First-principles data

| Compound | System | Functional | Remark | Free-surface segregation energy from a substitutional site in bulk Ru (negative if bound) (solute at its most stable site on either fracture surface) [eV] |
|---|---|---|---|---|
| Ti at the (11-24)[1-100] symmetric tilt grain boundary in hcp Ru | one solute atom per 0.65 nm² | DFT-r2SCAN | not checked against measurements; the host has moments that may be an artifact | -0.83 |